DFT results

compound & system & functional & remark & NQCC C_Q for ¹⁷O [MHz] \\
\hline
amorphous gallium-zinc oxide (2:1 Ga:Zn) & O atom (bonded to 2 Ga and 1 Zn; 3.95 Å from the defect) at an O vacancy (charge +2; the missing O was bonded to 2 Ga and 1 Zn; nearest metals Zn at 1.9 Å, Ga at 2.5 Å, Ga at 2.8 Å, Ga at 2.8 Å and Ga at 3.2 Å) & LAK on r2SCAN geometries & such values missed their lab check; a learned potential made the glass & 4.44 \\
amorphous indium-gallium oxide (1:2 In:Ga) & O atom (bonded to 2 In and 2 Ga; 3.26 Å from the defect) at an O vacancy (charge 0; the missing O was bonded to 1 In and 2 Ga; nearest metals Ga at 1.5 Å, In at 1.9 Å, Ga at 2.4 Å, In at 3.2 Å and Ga at 3.6 Å) & LAK on r2SCAN geometries & such values missed their lab check; a learned potential made the glass & 3.11 \\